DFT results

Formula & Space group & Case & Functional & Remark & Result & measured \\
\hline
LaMo2Si2C & P4/mmm, No. 123 & - & OFR2 & - & DOS near EF (about ±0.4 eV) 0.504 states/eV per atom & - \\
Hf2ScPdCu2Zn3 & Amm2, No. 38 & - & SevenNet-0 (machine-learned potential) & - & G_Hill 22.48 GPa; Young's modulus E in the Hill approximation 63.38 GPa; maximum zone-centre vibrational frequency of the computational cell 183.8 cm⁻¹; formation energy referenced to the P-62m phases of Hf3PdCu2Zn3 and Sc3PdCu2Zn3 -3.050 meV/atom; Hill-averaged Poisson ratio 0.410; longitudinal acoustic velocity (polycrystalline average) 3.981 km s⁻¹ & - \\
SrAg2Al2 & I4/mmm & (100) surface, 8.7 Å film & HSE06 & - & vacuum work function 3.44 eV & - \\
NbW4Mo & P3m1, No. 156 & - & PBEsol & without LO-TO splitting & highest Γ-point phonon frequency 260 cm⁻¹ & - \\
(11-20)-oriented RaSb2O6 surface & P-31m, No. 162 & 8.0 Å thick film & r²SCAN+D4 & - & computed min. direct gap 2.728 eV & - \\
BiSeBr & P63mc & sheet, 1 layer & HSE12 & doubtful & conduction band minimum below the vacuum level 4.75 eV & - \\
SrPt3P & Pm, No. 6 & - & HSE06 & - & DOS near EF (about ±0.4 eV) 0.428 states/eV per atom & - \\
(100)-oriented Sr3Al2SnGe surface & Imm2, No. 44 & 10.8 Å thick film & r2SCAN & - & vacuum work function 3.50 eV & - \\
Ta5Nb6Pd & Immm, No. 71 & - & MACE-MPA-0 (machine-learned potential) & - & bulk modulus B 194 GPa & - \\
(110)-oriented Zr3GaN surface & Cmcm, No. 63 & 12.9 Å thick film & PBEsol & - & E_surf 2.26 J m⁻² & - \\
(001)-oriented CdO surface & Fm-3m, No. 225 & 21.2 Å thick film & SOGGA & - & DOS near EF (about ±0.2 eV) 0.230 states/eV per atom & - \\
AgGaTe2 & R3m & - & HISS & - & DOS near EF (about ±0.4 eV) 0.092 states/eV per atom & - \\
(110)-oriented Pd8AgTe2 surface & C2/m, No. 12 & 7.8 Å thick film & PBEsol & - & avg. NN distance rNN 2.640 Å; distance between the top and bottom atomic planes of the slab 7.326 Å; minimum nearest-neighbour distance 2.593 Å & - \\
(100)-oriented LiSrBi surface & P4/nmm, No. 129 & 4.8 Å thick film & PBEsol+D3(BJ) & - & computed E_gap 0.47 eV & - \\
Cs2MnBr6 & Fm-3m & (110) surface, 11.2 Å film & PBEsol & - & magnetization M 0.33 μB per atom & - \\
Pd3Ge4 & R-3m & Co substituting for Pd (next to 7 Ge and 1 Pd), 1 in 12 & HSE06 & - & DOS near EF (about ±0.4 eV) 0.297 states/eV per atom & - \\
(110)-oriented half-Heusler HoAuPb surface & - & 4.8 Å thick film & r2SCAN & - & vacuum work function 3.69 eV & - \\
NaYTl2Cl6 & R-3, No. 148 & neutral V(Y), 40-atom supercell & HSE06 & - & computed max. energy gap near EF 2.627 eV; computed energy gap between occupied and unoccupied states 1.283 eV; net spin magnetisation per cell 1 μB; maximum local spin moment 0.282 μB & - \\
(110)-oriented Au3AgCu2 surface & P4/mmm, No. 123 & 8.0 Å thick film & HSE06 & doubtful & vacuum work function 4.66 eV & - \\
SrIrIn4 & Pmma & Pb substituting for In (next to 2 Ir), 1 in 16 & HSE06 & doubtful: it includes the strain energy of another functional's geometry & substitution energy E_sub 0.79 eV & - \\
Ba2YPd3Sb4 & C222 & Sn substituting for Sb (site 2 of 3), 1 in 12 & r2SCAN & - & DOS near EF (about ±0.4 eV) 0.372 states/eV per atom & - \\
Ge2Si3 & Imma, No. 74 & Ga(Si) (site 1 of 3), with 16.7% gallium & HSE06 & - & computed max. energy gap near EF 0.349 eV; computed energy gap between occupied and unoccupied states 0.000 eV & - \\
Cu3Sn & - & (0001)-oriented slab, roughly 8 Å in thickness, outermost Sn sites occupied by In & LDA & - & vacuum work function 4.86 eV & - \\
MgYNiCu & F-43m, No. 216 & neutral V(Cu), 32-atom supercell & rMS-RPBEl & - & DOS near EF (about ±0.4 eV) 0.670 states/eV per atom & - \\
In2Al2PAs3 & Amm2, No. 38 & Sn(As) (site 1 of 2), 1 of 12 replaced & AM05 & doubtful & net spin magnetisation per cell 0.004 μB; maximum local spin moment 0.001 μB & - \\
CdHgTe2 & - & Zn substituting for Hg in a sheet, 1 in 8 & HSE06 & - & computed max. energy gap near EF 2.424 eV; computed energy gap between occupied and unoccupied states 2.424 eV & - \\
TaW3Mo4 & P2/m, No. 10 & - & r2SCAN & - & mean W–neighbor distance (8 nearest neighbors) 2.745 Å & - \\
(100)-oriented Zr3Se2 surface & I4/mmm, No. 139 & 7.3 Å thick film & HSE06 & - & computed E_gap 0.00 eV & - \\
LuTaO4 & P2/c & Ir substituting for Lu, 1 in 4 & MACE-MPA-0 (machine-learned potential) & - & substitution energy E_sub 9.43 eV & - \\
LaNi9In2 & P4/mbm & (100) surface, 4.1 Å film & AM05 & - & vacuum work function 4.33 eV & - \\
(11-20)-oriented SrCuP surface & P-6m2, No. 187 & 6.1 Å thick film & r²SCAN+SOC & - & E_vac − E_VBM 3.52 eV & - \\
beta-tridymite SiO2 & - & - & BEEF-vdW & - & electron effective mass 0.62 m0 & SiO2 (amorphous): electron mass 0.5 m_e (film, tunnelling effective mass, thermally grown thin oxide, Fowler-Nordheim tunnelling) \\